Simulation summary

compound	space group	system	functional	temperature coefficient of the phonon-limited resistivity at 300 K (r2SCAN, with any spin-orbit correction) [% per K]
ScZr<sub>4</sub>Os<sub>5</sub>	R-3m	spin-orbit: if heavy	Ziman's formula (on r²SCAN's electron-phonon coupling, with PBEsol's spin-orbit correction)	0.367